Simulation summary

LiIrS₂ (space group #166) was studied in PBEsol, where its mean atomic volume equals 15.7 Å3/atom.